Calculated properties

With r²SCAN with a full core hole, we obtain for an O atom (neighbours In at 2.06 Å (which has 4 O), In at 2.16 Å (5 O), Zn at 2.16 Å (4 O), In at 2.34 Å (6 O); 2.42 Å from the defect) at an O vacancy (charge +2; the missing O was bonded to 2 In and 2 Zn; nearest metals Zn at 1.9 Å, Zn at 2.3 Å, In at 2.3 Å, In at 3.0 Å and Zn at 3.3 Å) in amorphous InGaZnO4 of low density (4.75 g/cm³) (remark: such values missed their lab check; a learned potential made the glass; the structure isn't a minimum in HSE06; includes a lasting rearrangement of the glass) an O K-edge XANES onset shift (same atom, with defect minus without) of -0.37 eV and a shift in the center of gravity of the O K-edge absorption relative to the same atom without the defect of -0.43 eV.

Calculations on a Ge atom (bonded to 3 Si at 2.41 to 2.43 Å; 2.1 Å from the defect's centre; 1.9 Å into the Si0.5Ge0.5 from the interface) at a Si vacancy (charge -2; 0.7 Å into the Si0.5Ge0.5 from the interface) in a stack of pseudomorphic Si0.5Ge0.5 on Si(001) with r²SCAN ΔSCF on HSE06 geometries (remark: atoms' shifts narrowly missed their lab check; one small model of the interface) yield a ΔBE(Ge 2p) vs. the interior average of defect-free Si0.5Ge0.5 of -1.27 eV.

With harmonic transition-state theory on rev-vdW-DF2, we obtain for the reaction Si2H6* → 2 SiH3* on Co/Si-terminated CoSi(100) precovered with 3.2 Me-amd per nm² (1.56 nm² cell, Me-amd: N,N'-dimethylacetamidinate) (remark: this method missed its lab check on clean surfaces' barriers; the layer has a lower arrangement that the search missed; the saddle has no imaginary mode on a rigid slab) a log₁₀(k_−1/s⁻¹), reverse step, per site with θ = 1 for each reacting adsorbate, T = 300 °C of 4.2 and a decadic logarithm of the reactive sticking coefficient at 300 °C in the absence of blocking by the layer of -0.3.

Calculations on an uncharged 180° domain wall in an SnS-type monolayer of Ge2SSe (Ge and S above, Ge and Se below) (started on a row with an upper metal, two walls per 10 cells) with DFT (LDA) (remark: not checked against measurements; the wall may be at a saddle, and functionals differ widely) yield a domain wall formation energy (< 0 when stripe domains are lower in energy) of 46.54 meV/Å, a wall width w from the largest gradient between rows of 8.8 Å and a max. polar off-centering between DWs divided by the monodomain value of 0.96.